DFT results

r2SCAN+rVV10 predicts that perovskite CaTiO3 with 1 Bi for Ca and 1 Li for Ca in 8 formula units (lowest arrangement found, stress-free, space group Pm) (remark: not checked against measurements) has an effective CN of Bi atoms of 7.7, a max. Bi displacement from ideal site of 0.36 angstrom, an average Li–ligand bond length of 2.078 angstrom, a shortest bond distance involving lithium of 2.043 angstrom, an effective CN of Li atoms of 3.9 and a max. Li displacement from ideal site of 0.65 angstrom.